At the HSE06 level, MgB₄ (magnesium tetraboride) (Pnma) ((001) plane strained biaxially by +1.2%) shows a computed Eg of 0.63 eV. At the HSE06 level, NaBaLaBr6 (P3) shows a computed Eg of 5.19 eV. At the GW (G0W0 from PBEsol) level, Li₂HgSiSSe₃ (Cm) shows a computed Eg of 2.36 eV. According to LDA, a sheet of HfS₂ (hafnium(IV) sulfide) has a computed Eg of 1.00 eV. According to HSE06+D3(BJ), NbZr₃Se₅Te₃ (P3m1) has a computed Eg of 0.00 eV. At the optPBE-vdW level, ordered In₀.₇₅Al₀.₂₅Sb (P1̄) (C2/m ordered phase, 42% dissimilar pairs) shows a computed Eg of 0.00 eV. At the HSE06 level, BaSc₄O₇ (Pmmn) shows a computed Eg of 5.61 eV. According to PBEsol, RhCu3Al4 (P4/mmm) has a computed Eg of 0.00 eV. According to r²SCAN, Ti₃IrNi₃Si₅ (R3m) has a computed Eg of 0.00 eV. At the HSE12 level, Fe2Pt5Zn (I4/mmm) (spins alternating (100) planes) shows a computed Eg of 0.00 eV. At the HSE06 level, Ba₂CaF₆ (I4/mmm) shows a computed Eg of 8.33 eV. According to WC, MgCu₄P₂ (R3̄m) (+2% axial strain in the [112̄0] direction) has a computed Eg of 0.00 eV.